{"formula": "Li3MnCuAs2", "sg": "P63mc", "xc": "HSE06", "calculated energy band gap [eV]": 0.92}
{"formula": "Mg2Ti2C", "sg": "R-3m", "xc": "PBEsol", "ρ(300 K) for 8 nm × 8 nm wire [uOhm cm]": 42.1}
{"formula": "TaC2O4", "sg": "Fmmm", "xc": "r²SCAN+rVV10", "atomic volume [Å3/atom]": 15.2}
{"formula": "IrAs2 (iridium diarsenide)", "sg": "Pa-3", "measured": "IrAs2 (iridarsenite, P21/c): density 10.9 g/cm³ (calculated from X-ray cell)", "xc": "r2SCAN", "mass density [g cm⁻³]": 10.70, "ΔE vs. competing phases [meV/atom]": 192, "atomisation energy per atom [eV atom⁻¹]": 4.65, "Fermi-level density of states [per eV per atom]": 0.89}